Crystal & System & Functional & Remark & Stable charge with the Fermi level at the VBM of monoclinic HfO2 [e] & Stable charge with the Fermi level at the CBM of monoclinic HfO2 [e] \\
\hline
an O vacancy with added F near the interface of monoclinic HfO2(001) on amorphous SiO2 & 2.0 Å into the amorphous SiO2 from interface 1 & DFT (r2SCAN) & one site in one model; shallow levels aren't counted & 1 & -1 \\